At the r²SCAN level, YScInN3 (Imm2) shows a theoretical band gap of 1.6 eV.
At the HSE level, a 2D sheet of MoSSe (+3.6% uniaxial strain along a shortest lattice vector, other dimensions held) shows a theoretical band gap of 1.7 eV.
At the r²SCAN level, ScAlO$_3$ (R$\bar{3}$) shows a theoretical smallest direct gap of 5.119 eV.
According to PET-OMAD-S (machine-learned potential), Ruddlesden-Popper Sr$_2$MoO$_4$ has a volume of 14 Å³/atom.
At the PBE0 level, CuSe2O5 (C2/c) (+1.5% biaxial strain in the (010) plane) (remark: not the ground state) shows a net magnetic moment of 0.1 μB/atom.
At the r²SCAN level, TiW (Cmmm) (+3% biaxial strain in the (010) plane) shows a volume of 16 Å³/atom.
At the GGA-PBEsol level, ordered GaP$_{0.5}$Sb$_{0.5}$ (P3m1) (on the lattice of Ga2AsSb) shows a mean distance to the nearest neighbour of 2.479 Å and a mean distance from the P site to its 4 nearest neighbours of 2.479 Å.
According to GGA-PBEsol, Heusler FeCo2In (Fm-3m) (at 9 GPa) (remark: doubtful) has a density of states within about 0.2 eV of the Fermi level of 0.309 states/eV per atom and a spin polarisation near the Fermi level of 32.02 %.
According to GGA-PBEsol, a 2D sheet of ordered W$_{0.5}$Mo$_{0.5}$STe has a hole mass (harmonic mean over directions) of 0.570 m_e.
According to PET-MAD-S 1.6 (machine-learned potential), ordered Sc$_{0.5}$In$_{0.5}$N (C2/m) (+1.6% biaxial strain in the (001) plane, other dimensions held) has an energy relative to the unstrained cell of 8.553 meV/atom and a mean in-plane stress, positive in tension of 6.965 GPa.
At the PET-OMAD-S (machine-learned potential) level, ordered CaSe$_{0.5}$Te$_{0.5}$ (R$\bar{3}$m) (-3% biaxial strain in the (10-10) plane) shows an energy relative to the unstrained cell of 14.21 meV/atom and a mean in-plane stress, positive in tension of -2.800 GPa.
According to GGA-PBE, LuZrPtAu$_3$ (Cm) has a volume of 19 Å³/atom.